DFT results

At the LAK level, Cl_O in an amorphous-SiO2 stack between Ru(0001) electrodes carrying 1.1×10¹⁴ additional O per cm² (in amorphous SiO2, 9.8 Å from the outermost electrode layer at interface 2, site with 2 Si nearest neighbours, areal density 10.5×10¹³ cm⁻²) (remark: one site in one model; the defect moves or rebonds away from this site; a lone defect's would differ; not checked against measurements) shows a formation energy at the electrode's Fermi level (against Cl2 molecules and O2 molecules) of 4.75 eV. At the LAK level, interstitial O in a stack of monoclinic HfO2(010) between Mo(110) electrodes with 5.6 more O per nm² (inside the monoclinic HfO2 film, 3.8 Å off the outer plane of electrode atoms at interface no. 1, 9.4×10¹³ defects per square centimeter) (remark: one site in one model; the defect moves or rebonds away from this site; only one void was searched; not checked against measurements) shows a formation energy at the electrode's Fermi level (against O2 molecules) of -3.81 eV.